Calculated properties

| formula | system | theory | remark | result |
|---|---|---|---|---|
| amorphous In-Ga-Zn-O (In:Ga:Zn = 10:1:1) | In atom (bonded to 6 O; 2.24 Å from the defect) at an O vacancy (charge +2; the missing O was bonded to 3 In and 1 Zn; nearest metals Zn at 2.1 Å, In at 2.2 Å, In at 2.3 Å, In at 2.3 Å and Ga at 3.4 Å) | HSE06 on r2SCAN geometries | such values missed their lab check, which had only other elements; a learned potential made the glass | C_Q (e²qQ/h) of ¹¹⁵In 238 MHz |
| amorphous In-Ga-Zn oxide (In:Ga:Zn = 2:2:1) | In atom (with a share of the trapped electrons; neighbours O at 2.06, 2.13 and 2.32 Å; nearest metal In at 2.83 Å; 2.84 Å from the defect) at interstitial H (charge -1; as a hydroxyl; nearest metals Ga at 2.4 Å, Zn at 2.4 Å, Ga at 2.6 Å, In at 2.8 Å and Zn at 2.9 Å) | r²SCAN | such values missed their lab check, which had only other elements; a learned potential made the glass; it may ionize in a larger cell; metals trap two of the electrons, and in HSE06 such forms are almost never as stable as charge +1 | C_Q (e²qQ/h) of ¹¹⁵In -349 MHz; quadrupolar asymmetry 0.82 |
| amorphous In-Ga-Zn-O (In:Ga:Zn = 1:2:1) | In atom (bonded to 6 O at 2.06 to 2.42 Å), defect-free, quenched sample 4 | r2SCAN with semicore states | such values missed their lab check, which had only other elements; a learned potential made the glass | C_Q (e²qQ/h) of ¹¹⁵In 221 MHz |
| amorphous In-Ga-Zn oxide (In:Ga:Zn = 5:1:3) | In atom (bonded to 5 O at 2.05 to 2.28 Å), defect-free, quenched sample 3 | LAK on r2SCAN geometries | such values missed their lab check, which had only other elements; a learned potential made the glass | C_Q (e²qQ/h) of ¹¹⁵In -84 MHz |